crystal  space group  system  functional  smallest-magnitude principal component of the carbon-13 HFC tensor [MHz]  A(¹³C) principal value (second largest in magnitude) [MHz]  ¹³C hyperfine principal value Azz (largest in magnitude) [MHz]  core-polarization correction to the ¹³C Fermi-contact hyperfine coupling [MHz]
C  Fd-3m  Ga on C's site, charge 0, spin 1/2, about C3v symmetry, nucleus: C with 4 C at 1.53 to 1.55 Å, 2.34 Å from the atom with the most spin, mean of 3 alike  HSE06  14.5  14.8  32.7  -6.16
4H-SiC  -  pair made of a Be substitutional on Si and an As substitutional on Si, 4H polytype, charge 0, spin 1/2, on the hexagonal site of Si and the quasi-cubic site of Si, about C1 symmetry, nucleus: C with 3 Si at 1.86 Å, with the most spin  HSE06  17.5  17.6  174  -59.6